DFT results

The (010) surface of TiSi in Cmmm (8.3 Å film) was studied in DFT (LDA) (remark: doubtful: it includes the strain energy of another functional's geometry), where its surface energy per unit area equals 1.50 J m⁻².

Within DFT-PBE, the (010) facet of rubidium yttrium cadmium arsenide RbYCdAs<sub>2</sub> in Cmc2<sub>1</sub>, no. 36 (15.0 Å film) (remark: doubtful: it includes the strain energy of another functional's geometry) is found to have a surface energy per unit area of 0.87 J m⁻².

The (110) facet of Nb<sub>2</sub>RhGa intermetallic in Pmmm, no. 47 (4.6 Å film) was studied in WC (remark: doubtful: it includes the strain energy of another functional's geometry), where its surface energy per unit area equals 1.92 J m⁻².

Within DFT-PBE, the (10-10) surface of CoNi2Al3 in P-3m1 (10.5 Å film) (remark: doubtful: it includes the strain energy of another functional's geometry) is found to have a surface energy per unit area of 2.15 J m⁻².

Within DFT-PBEsol, a θ-tantalum nitride(11-20) slab in P-6m2, no. 187 (8.8 Å film) is found to have a surface energy per unit area of 3.47 J m⁻².

Within DFT-PBEsol, the (001) surface of IrPd2NiGe2 in P-4m2 (12.7 Å film) is found to have a surface energy per unit area of 1.41 J m⁻².

The (0001) facet of HfZr<sub>3</sub> intermetallic in P6<sub>3</sub>/mmc, no. 194 (10.2 Å film) was studied in revPBE (remark: doubtful: it includes the strain energy of another functional's geometry), where its surface energy per unit area equals 1.60 J m⁻².

Within DFT (LDA), the (001) surface of C49 TiSi2 in Cmcm (7.2 Å film) (remark: doubtful: it includes the strain energy of another functional's geometry) is found to have a surface energy per unit area of 2.00 J m⁻².

The (11-20) facet of magnesium scandium aluminum oxide MgScAlO<sub>4</sub> in R3m, no. 160 (6.5 Å film) was studied in rigid-ion Morse (force field), where its surface energy per unit area equals 1.62 J m⁻².

Within PET-OMat-S (machine-learned potential), the (010) surface of Ag2InSn in P21/m (7.4 Å film) is found to have a surface energy per unit area of 0.39 J m⁻².

Within DFT-r2SCAN, a Zr<sub>5</sub>CN<sub>4</sub>(100) slab in C2/m, no. 12 (4.7 Å film) (remark: doubtful: it includes the strain energy of another functional's geometry) is found to have a surface energy per unit area of 2.82 J m⁻².

a cubic strontium disilicide(001) slab (4.9 Å film) was studied in DFT-PBEsol, where its surface energy per unit area equals 0.92 J m⁻².

Within PET-OMat-S (machine-learned potential), a hcp rhodium(0001) slab in P6<sub>3</sub>/mmc, no. 194 (10.8 Å film) is found to have a surface energy per unit area of 2.04 J m⁻².

Within DFT-PBEsol, the (10-10) facet of PdNi intermetallic in R-3m, no. 166 (3.8 Å film) is found to have a surface energy per unit area of 2.09 J m⁻².

The (110) facet of hafnium zirconium nitride HfZrN<sub>2</sub> in P4/mmm, no. 123 (4.5 Å film) was studied in PW91 (remark: doubtful: it includes the strain energy of another functional's geometry), where its surface energy per unit area equals 1.40 J m⁻².

Within PET-MAD-S 1.6 (machine-learned potential), a SnGeO<sub>4</sub>(100) slab in Cmmm, no. 65 (12.9 Å film) is found to have a surface energy per unit area of 1.27 J m⁻².

a Pb<sub>5</sub>S<sub>4</sub>Se(100) slab in C2/m, no. 12 (6.2 Å film) was studied in PW91 (remark: doubtful: it includes the strain energy of another functional's geometry), where its surface energy per unit area equals 0.44 J m⁻².

The (010) surface of GeSi2C2Sn in Cm (6.9 Å film) was studied in DFT-r2SCAN (remark: doubtful: it includes the strain energy of another functional's geometry), where its surface energy per unit area equals 1.32 J m⁻².

Within PET-OMAD-S (machine-learned potential), the (11-20) surface of TaNbP2 in P-6m2 (4.9 Å film) is found to have a surface energy per unit area of 2.36 J m⁻².

a B1 zirconium nitride(001) slab (9.2 Å film) was studied in SevenNet-l3i5 (machine-learned potential), where its surface energy per unit area equals 1.17 J m⁻².

Within DFT-PBEsol, the (0001) facet of W<sub>3</sub>Mo intermetallic in R-3m, no. 166 (5.5 Å film) (remark: doubtful: it includes the strain energy of another functional's geometry) is found to have a surface energy per unit area of 3.72 J m⁻².

The (100) surface of CaPd2Ge2 in I4/mmm (4.4 Å film) was studied in DFT-PBE, where its surface energy per unit area equals 0.88 J m⁻².

Within DFT (LDA), the (110) facet of MgPb intermetallic in P4/mmm, no. 123 (13.1 Å film) is found to have a surface energy per unit area of 0.58 J m⁻².

Within optB86b-vdW, the (100) surface of TiNiGeV in Pmn21 (4.2 Å film) (remark: doubtful: it includes the strain energy of another functional's geometry) is found to have a surface energy per unit area of 1.92 J m⁻².

Within DFT-PBE, the (110) facet of yttrium indium nitride YInN<sub>2</sub> in P4/mmm, no. 123 (7.2 Å film) (remark: doubtful: it includes the strain energy of another functional's geometry) is found to have a surface energy per unit area of 0.75 J m⁻².

Measurements on Ti (P63/mmc) find a mean surface energy of 1.7 J/m². a hexagonal close-packed titanium(0001) slab (4.6 Å film) was studied in DFT-PBEsol, where its surface energy per unit area equals 2.05 J m⁻².

Within DFT-PBE, the (010) facet of HfSiO<sub>4</sub> (hafnium silicate) in Cmmm, no. 65 (16.3 Å film) (remark: doubtful: it includes the strain energy of another functional's geometry) is found to have a surface energy per unit area of 1.20 J m⁻².

Within DFT-PBEsol, the (010) surface of costibite CoSbS in Pmn21 (9.6 Å film) is found to have a surface energy per unit area of 1.54 J m⁻².

Within DFT-PBE, a Hf<sub>2</sub>CN(010) slab in Pmmn, no. 59 (4.6 Å film) is found to have a surface energy per unit area of 1.77 J m⁻².

Within vdW-DF-C09, a zinc-blende aluminum antimonide(110) slab (8.7 Å film) (remark: doubtful: it includes the strain energy of another functional's geometry) is found to have a surface energy per unit area of 0.76 J m⁻².

Within DFT-PBEsol, the (101) facet of Na<sub>2</sub>Au intermetallic in I4/mcm, no. 140 (4.3 Å film) (remark: doubtful: it includes the strain energy of another functional's geometry) is found to have a surface energy per unit area of 0.40 J m⁻².

a full-Heusler CrCo<sub>2</sub>Si(110) slab (7.9 Å film) was studied in MACE-MPA-0 (machine-learned potential), where its surface energy per unit area equals 1.96 J m⁻².